Compound; Symmetry; Case; Functional; Remark; Result
Fe3Co2; Fmmm; +1.5% biaxial strain in the (001) plane; DFT (PBEsol); -; total magnetic moment per atom 2.16 μB/atom
LiCd3; P63/mmc; -; rSCAN; doubtful; average DOS within approximately ±0.2 eV of the Fermi level 0.273 states/eV per atom
Li5Mn2Fe5O12; C2; -; r2SCAN meta-GGA; -; total magnetic moment per atom 0.06 μB/atom
3R-CuScO₂; -; -; DFT (PBEsol); doubtful; mh* (harmonic average over directions) 0.901 m0